First-principles data

Calculations on monoclinic Cs2Sc2ZrS6 in C2/m with r2SCAN+rVV10 shifted to the HSE06 gap yield a calculated onset above band gap of 0.75 eV, an onset of direct absorption at 10 per μm of 3.28 eV, a direct absorption at 589 nm of 0.00 per μm and an efficiency of an ideal solar cell 0.5 μm thick by direct absorption of 2.1 %.
Calculations on monoclinic CaVSi2O6 in C2/c with r2SCAN+U yield a net magnetic moment of 0.00 μB per atom.